Computed values

Within SevenNet-0 (machine-learned potential), Ti2NbN3 (titanium niobium nitride) (space group C2/m) is found to have a GH of 97.97 GPa and a Hill-averaged Young's modulus of 261.7 GPa.
Within GGA-PBEsol, CdZnAsI (space group R3m) (remark: doubtful) is found to have a GH of 6.76 GPa, a Hill-averaged Young's modulus of 18.84 GPa, an elastic stiffness c11 of 59.18 GPa, an elastic stiffness c12 of 49.23 GPa, an elastic stiffness c13 of 11.53 GPa and an elastic stiffness c33 of 33.23 GPa.